Simulation summary

crystal & symmetry & method & result \\
\hline
InAuS$_2$ & No. 45 & r²SCAN+rVV10 & density ρ 6.78 g cm⁻³; cohesive energy (E$_{coh}$) 3.57 eV atom⁻¹ \\
Fe$_8$MgCu$_3$O$_{16}$ & No. 115 & r²SCAN+U & density ρ 5.09 g cm⁻³; energy relative to competing phases 81 meV per atom \\
FeZnO$_2$ & No. 26 & r²SCAN+U & density ρ 5.22 g cm⁻³; energy relative to competing phases 44 meV per atom \\
Cu$_3$RuMnAs & No. 6 & r2SCAN meta-GGA & density ρ 8.82 g cm⁻³; energy relative to competing phases 48 meV per atom; cohesive energy (E$_{coh}$) 4.16 eV atom⁻¹; total DOS at the Fermi energy 0.29 per eV per atom \\